Computed values

[rev-vdW-DF2] bilayer of ZrSSe (S-Zr-Se from the bottom) on ZrSSe (Se-Zr-S from the bottom) in AcB CbA stacking, atomic planes listed from the bottom, A/B/C for anions and a/b/c for cations (remark: not checked against measurements): interlayer shear mode of rigid layers = 10.3 cm-1, interlayer breathing mode of rigid layers = 33.6 cm-1